Calculated properties

r²SCAN gives tetragonal SrMg2H6 (P4/mmm, tetragonal) a calculated density of 2.07 g/cm^3, a formation energy with respect to competing phases of 2 meV/atom and a crystal binding energy relative to isolated atoms of 2.55 eV/atom.
r²SCAN+rVV10 predicts that TiGeSi2O8 (P-4m2) has a calculated density of 3.61 g/cm^3 and a crystal binding energy relative to isolated atoms of 6.03 eV/atom.